Calculated properties

Task: estimate the PET-OMat-S (machine-learned potential) result for Ca2SbVO6 (I4/m).
Answer: volume 12.2 Å³/atom

Q: What does PET-MAD-S 1.6 (machine-learned potential) give for TiPt3Si4 (Pm) (-1.5% biaxial strain in the (001) plane)?
A: The volume is 15.0 Å³/atom.

Q: What does r²SCAN+D3(BJ) give for cubic GaAg2Li (Fm-3m)?
A: The volume is 15.2 Å³/atom.

Q: What does GFN1-xTB (tight binding) give for RuNi3Si8 (P4/mmm)?
A: The volume is 15.2 Å³/atom.